DFT results

Crystal; Symmetry; Case; Functional; Remark; Result
Sc3Bi2Se; C2/m; P(Se), on 1 of 6 sublattice sites; PBEsol; -; DOS near EF (about ±0.4 eV) 0.438 states/eV per atom
Hf4RuRh3; I4/mmm; (100) surface, 9.0 Å film; r²SCAN; -; "nearest-neighbor distance averaged over all atoms 2.719 angstrom; distance between the top and bottom atomic planes of the slab 6.971 angstrom; shortest interatomic contact 2.617 angstrom"
MnAl4; -; thin film exposing the (110) face, ~9 Å thick ({210} of the parent cubic lattice), outermost Al replaced by Tl; PBEsol; -; net magnetization 0.3 Bohr magnetons per atom
ordered Sr2Zn0.5Cd0.5O3; C2/m; -; PBEsol; -; Debye characteristic temperature from elastic data 383.6 K
Au3Ag2; P4/m; -; r²SCAN; -; ΔHf -0.1 eV/atom
TiAl5; C2/m; Ge(Al) (site 1 of 3), on 1 of 30 sublattice sites; BEEF-vdW; -; DOS near EF (about ±0.4 eV) 0.630 states/eV per atom
Ag2SiSTe2; Cmc21; -; MS-B86bl; -; "mh* (harmonic average over directions) 0.641 m_0; median optical transition energy 3.673 eV"
β1-Cu3Al; Fm-3m; Bi substituting for Al, 25% Bi; PBEsol+D3(BJ); doubtful; DOS near EF (about ±0.4 eV) 0.298 states/eV per atom